Computed values

EtOH adsorbed on hydroxylated wurtzite ZnO(0001), with 5.6 bridging OH per nm², coverage 0.92 per nm², reacted: split into C2H5O (on Zn) and H (on O), 1 O-H bond opened by rev-vdW-DF2//r2SCAN+rVV10 (remark: not checked against measurements; the slab has an unscreened polarization field; other products may be lower) -> adsorption energy of the reacted state relative to the gas-phase molecule (negative if exothermic) -1.25 eV
O3 adsorbed on Ge(100)-(2×1), with one Cl on each dimer atom, coverage 0.78 per nm², reacted: split into 3 × O (on Ge), 2 O-O bonds opened by RPBE-D3//r2SCAN+rVV10 (remark: not checked against measurements; other products may be lower) -> adsorption energy of the reacted state relative to the gas-phase molecule (negative if exothermic) -7.34 eV
ZnMe2 adsorbed on bare α-Al2O3(0001), coverage 0.73 per nm², reacted: split into ZnCH3 (on O) and CH3 (on Al), 1 Zn-C bond opened by RPBE-D3//r2SCAN+rVV10 (remark: not checked against measurements; other products may be lower) -> adsorption energy of the reacted state relative to the gas-phase molecule (negative if exothermic) -1.84 eV
CF2 adsorbed on a bare amorphous InGaZnO4 slab, coverage 0.86 per nm², reacted: split into CF (on Ga and O) and F (on Ga and Zn), 1 C-F bond opened by rev-vdW-DF2//r2SCAN+rVV10 (remark: not checked against measurements; one small patch, and a learned potential made the glass; other products may be lower) -> adsorption energy of the reacted state relative to the gas-phase molecule (negative if exothermic) -3.47 eV
HfCp2Cl2 adsorbed on bare θ-TaN(0001), ending in Ta, coverage 1.12 per nm², reacted: split into HfC10H10Cl (on Ta) and Cl (on Ta), 1 Hf-Cl bond opened by r2SCAN+rVV10 (remark: this method missed its lab check; the surface is metastable, as it has a lower form; other products may be lower) -> adsorption energy of the reacted state relative to the gas-phase molecule (negative if exothermic) -4.79 eV
NF3/a-SiO2 with 4.1 surface OH groups per nm², coverage 0.69 per nm², reacted: split into NOF (with O from the surface, unbound) and 2 × F (on Si), 2 F-N bonds opened by ωB97M-V//r2SCAN+rVV10 (remark: the same calculation in r2SCAN+rVV10 missed its lab check; one small patch, and a learned potential made the glass; the surface is metastable, as it has a lower form; other products may be lower) -> adsorption energy of the reacted state relative to the gas-phase molecule (negative if exothermic) -4.47 eV
NH2 on Si(111) whose top Si atoms each carry one H, coverage 0.87 per nm², reacted: NH3 (with H from the surface, on Si) by RPBE-D3//r2SCAN+rVV10 (remark: not checked against measurements; electrons probably enter the slab's conduction band, so it's sensitive to the cell and method; other products may be lower) -> adsorption energy of the reacted state relative to the gas-phase molecule (negative if exothermic) -1.66 eV
Br2 adsorbed on bare Ir(111), coverage 0.98 per nm², reacted: split into 2 × Br (on Ir), 1 Br-Br bond opened by r2SCAN+rVV10 (remark: this method missed its lab check) -> adsorption energy of the reacted state relative to the gas-phase molecule (negative if exothermic) -3.91 eV
GaEt3 adsorbed on bare β-Ga2O3(010), coverage 0.73 per nm², reacted: split into GaC4H10 (on O) and C2H5 (on Ga), 1 Ga-C bond opened by rev-vdW-DF2//r2SCAN+rVV10 (remark: not checked against measurements; the surface is metastable, as it has a lower form; other products may be lower) -> adsorption energy of the reacted state relative to the gas-phase molecule (negative if exothermic) -3.36 eV
HF adsorbed on hydroxylated MgO(111), with 13.1 bridging OH per nm², coverage 1.09 per nm², reacted: split into F (on Mg) and OH2 (with OH from the surface, unbound), 1 F-H bond opened by ωB97M-V//r2SCAN+rVV10 (remark: not checked against measurements; other products may be lower) -> adsorption energy of the reacted state relative to the gas-phase molecule (negative if exothermic) -1.48 eV
EtOH adsorbed on bare monoclinic HfO2(001), coverage 0.95 per nm², reacted: split into C2H5O (on Hf) and H (on O), 1 O-H bond opened by HSE06-D3//r2SCAN+rVV10 (remark: the surface is metastable, as it has a lower form; other products may be lower) -> adsorption energy of the reacted state relative to the gas-phase molecule (negative if exothermic) -2.80 eV
adsorbed Si2Cl6 on a bare monoclinic ZrO2 (-111) surface, coverage 0.75 per nm², reacted: split into Si2Cl4 (on O and Zr) and 2 × Cl (on Zr), 2 Si-Cl bonds opened by rev-vdW-DF2//r2SCAN+rVV10 (remark: not checked against measurements; other products may be lower) -> adsorption energy of the reacted state relative to the gas-phase molecule (negative if exothermic) -3.62 eV
AlMe3 adsorbed on GaAs(110), with one OH on each top Ga and one H on each top As, coverage 0.74 per nm², reacted: split into AlC2H7O (with OH from the surface, unbound) and CH3 (on Ga), 1 Al-C bond opened by rev-vdW-DF2//r2SCAN+rVV10 (remark: not checked against measurements; counts from the monomer, though the vapour can be largely dimers; the surface is metastable, as it has a lower form; other products may be lower) -> adsorption energy of the reacted state relative to the gas-phase molecule (negative if exothermic) -2.03 eV
F2 adsorbed at the bare (110) facet of NiAl, coverage 1.08 per nm², reacted: split into 2 × F (on Al), 1 F-F bond opened by rev-vdW-DF2 (remark: the same calculation in r2SCAN+rVV10 missed its lab check) -> adsorption energy of the reacted state relative to the gas-phase molecule (negative if exothermic) -7.46 eV
Mo(NMe2)4 adsorbed on TiN(111), with a full layer of O in the places of the next N, and H on one O in three, coverage 1.08 per nm², reacted: MoC8H27N4 (with H3 from the surface, on O) by vdW-DF2 (remark: not checked against measurements; an idealized termination; other products may be lower) -> adsorption energy of the reacted state relative to the gas-phase molecule (negative if exothermic) -2.11 eV
ZnMe2 adsorbed on Si0.5Ge0.5(100)-(2×1), with one H on each dimer atom, coverage 0.82 per nm², reacted: split into ZnCH3 (on Ge) and CH3 (on Si), 1 Zn-C bond opened by RPBE-D3//r2SCAN+rVV10 (remark: not checked against measurements; one random arrangement of the alloy; other products may be lower) -> adsorption energy of the reacted state relative to the gas-phase molecule (negative if exothermic) -0.69 eV